Computed values

Sr2HfPtO6 [Fm-3m], under 10 GPa by DFT-PBEsol => volume 12 Å³ per atom
Fe2Co3Pt2Ni [Pmm2] by MACE-MPA-0 (machine-learned potential) => volume 13 Å³ per atom
HfTi2SnS8 [P3m1] by rVV10 => volume 22 Å³ per atom
Zn6S2Te3Se [P1], at 4 GPa by MACE-MPA-0+D3(BJ) (machine-learned potential) => volume 23 Å³ per atom
C2H7N3S2 [P-1], under 1 GPa by HSE06+D3(BJ) => volume 9 Å³ per atom
HfPtS3Te [P3m1] by rev-vdW-DF2 => volume 23 Å³ per atom
Bi2AsSeCl [I-4m2], under 0.5 GPa by DFT (LDA) => volume 26 Å³ per atom
Cd3MnTe4 [R3m], without spin polarization by DFT-r2SCAN => volume 32 Å³ per atom
ZnSnGePAs [P1] by PET-OMAD-S (machine-learned potential) => volume 21 Å³ per atom
ZrSc2Pt3Zn3 [Amm2] by DFT-r2SCAN => volume 17 Å³ per atom
CoAl8 [I4/mmm] by PET-OMat-S (machine-learned potential) => volume 15 Å³ per atom
SrNiSO6 [P312] by DFT-PBEsol => volume 11 Å³ per atom
Pb4S2SeTe [I-42m] by MS0 => volume 39 Å³ per atom
Zr2Pt3 [Cmcm] by PET-MAD-S 1.6 (machine-learned potential) => volume 18 Å³ per atom
TaIr7 [Fm-3m] by GFN1-xTB (tight binding) => volume 15 Å³ per atom
C20H12As4S4 [C2/c] by rVV10 => volume 13 Å³ per atom
CaAuGa6 [P4/mmm], under 5 GPa by DFT-PBEsol => volume 18 Å³ per atom
Ba2CoPO6 [Fm-3m] by DFT-PBEsol => volume 11 Å³ per atom
Y3Ta2N5O2 [I4/mmm], under 15 GPa by rMS-RPBEl => volume 13 Å³ per atom
Sc2Al3SiGe [P-1], P-1 ordering, 0% unlike pairs by DFT-PBEsol => volume 17 Å³ per atom
Mg2CdSn3O6 [Cm] by MACE-MPA-0 (machine-learned potential) => volume 18 Å³ per atom
cadmium silicon arsenide [Cm] by PET-OMat-S (machine-learned potential) => volume 26 Å³ per atom
Pt5Ag3 [Amm2] by DFT-r2SCAN => volume 16 Å³ per atom
MgNi6As4 [P-6m2] by DFT-PBEsol => volume 13 Å³ per atom